Computed values

According to r2SCAN+SOC, CB electrons in orthorhombic strontium hafnium titanium oxide (Sr4HfTi3O12) (space group Cmmm) has a Seebeck coefficient at 900 K (doping 1e+18 per cm³) of -645 μV/K, a Seebeck coefficient at 900 K (doping 1e+19 per cm³) of -447 μV/K, a Seebeck coefficient at 900 K (doping 1e+20 per cm³) of -253 μV/K and a Seebeck coefficient at 900 K (doping 1e+21 per cm³) of -114 μV/K.
At the r2SCAN+SOC level, holes in BaTiV2O8 (space group C2/m) shows a Seebeck coefficient at 900 K (doping 1e+18 per cm³) of 787 μV/K, a Seebeck coefficient at 900 K (doping 1e+19 per cm³) of 588 μV/K, a Seebeck coefficient at 900 K (doping 1e+20 per cm³) of 390 μV/K and a Seebeck coefficient at 900 K (doping 1e+21 per cm³) of 197 μV/K.
At the HSE06+SOC level, electrons in SrGe2O5 (space group P-1) shows a Seebeck coefficient at 900 K (doping 1e+18 per cm³) of -501 μV/K, a Seebeck coefficient at 900 K (doping 1e+19 per cm³) of -305 μV/K and a Seebeck coefficient at 900 K (doping 1e+20 per cm³) of -130 μV/K.
According to HSE06+SOC, CB electrons in tetragonal rubidium titanium fluoride (Rb3TiF7) (space group P4/mbm) (remark: The electrons are so heavy that they may hop rather than move in bands, which the calculation assumes) has a Seebeck coefficient at 900 K (doping 1e+18 per cm³) of -890 μV/K, a Seebeck coefficient at 900 K (doping 1e+19 per cm³) of -692 μV/K, a Seebeck coefficient at 900 K (doping 1e+20 per cm³) of -493 μV/K and a Seebeck coefficient at 900 K (doping 1e+21 per cm³) of -293 μV/K.
According to HSE06+SOC, CB electrons in CuAu-ordered GaSb0.5As0.5 has a Seebeck coefficient at 900 K (doping 1e+18 per cm³) of -324 μV/K, a Seebeck coefficient at 900 K (doping 1e+19 per cm³) of -261 μV/K and a Seebeck coefficient at 900 K (doping 1e+20 per cm³) of -127 μV/K.
At the r2SCAN+SOC level, hole carriers in monoclinic NaNbO2F2 (space group P21/c) (remark: The holes are so heavy that they may hop rather than move in bands, which the calculation assumes) shows a Seebeck coefficient at 900 K (doping 1e+18 per cm³) of 853 μV/K, a Seebeck coefficient at 900 K (doping 1e+19 per cm³) of 655 μV/K, a Seebeck coefficient at 900 K (doping 1e+20 per cm³) of 456 μV/K and a Seebeck coefficient at 900 K (doping 1e+21 per cm³) of 257 μV/K.
According to r2SCAN+SOC, hole carriers in orthorhombic ordered CdSe0.25S0.75 (space group Pmn21) has a Seebeck coefficient at 900 K (doping 1e+18 per cm³) of 722 μV/K, a Seebeck coefficient at 900 K (doping 1e+19 per cm³) of 524 μV/K, a Seebeck coefficient at 900 K (doping 1e+20 per cm³) of 329 μV/K and a Seebeck coefficient at 900 K (doping 1e+21 per cm³) of 150 μV/K.
According to r2SCAN+SOC, CB electrons in hexagonal lithium beryllium antimonide (LiBeSb) (space group P63mc) (remark: The undoped crystal's own electrons and holes change the coefficient by 10 μV/K or more up to 10¹⁸ per cm³ at 900 K, and the second set's often at heavier doping and lower temperature too. Those values hang on the gap, and on giving electrons and holes the same relaxation time. r2SCAN usually makes a gap too narrow. HSE06 gives these bands a gap of 1.12 eV) has a Seebeck coefficient at 900 K (doping 1e+18 per cm³) of -633 μV/K, a Seebeck coefficient at 900 K (doping 1e+19 per cm³) of -514 μV/K, a Seebeck coefficient at 900 K (doping 1e+20 per cm³) of -321 μV/K and a Seebeck coefficient at 900 K (doping 1e+21 per cm³) of -159 μV/K.
At the HSE06+SOC level, electrons in 3R-ZrCl2 (space group R3m) shows a Seebeck coefficient at 900 K (doping 1e+18 per cm³) of -740 μV/K, a Seebeck coefficient at 900 K (doping 1e+19 per cm³) of -556 μV/K, a Seebeck coefficient at 900 K (doping 1e+20 per cm³) of -359 μV/K and a Seebeck coefficient at 900 K (doping 1e+21 per cm³) of -171 μV/K.
At the r2SCAN+SOC level, hole carriers in elpasolite Cs2AgInCl6 shows a Seebeck coefficient at 900 K (doping 1e+18 per cm³) of 744 μV/K, a Seebeck coefficient at 900 K (doping 1e+19 per cm³) of 546 μV/K, a Seebeck coefficient at 900 K (doping 1e+20 per cm³) of 348 μV/K and a Seebeck coefficient at 900 K (doping 1e+21 per cm³) of 148 μV/K.
According to r2SCAN+SOC, hole carriers in sulvanite Cu3NbSe4 (space group P-43m) has a Seebeck coefficient at 900 K (doping 1e+18 per cm³) of 734 μV/K, a Seebeck coefficient at 900 K (doping 1e+19 per cm³) of 538 μV/K, a Seebeck coefficient at 900 K (doping 1e+20 per cm³) of 342 μV/K and a Seebeck coefficient at 900 K (doping 1e+21 per cm³) of 165 μV/K.
At the r2SCAN+SOC level, CB electrons in rhombohedral cesium terbium sulfide (CsTbS2) (space group R-3m) shows a Seebeck coefficient at 900 K (doping 1e+18 per cm³) of -658 μV/K, a Seebeck coefficient at 900 K (doping 1e+19 per cm³) of -460 μV/K, a Seebeck coefficient at 900 K (doping 1e+20 per cm³) of -266 μV/K and a Seebeck coefficient at 900 K (doping 1e+21 per cm³) of -102 μV/K.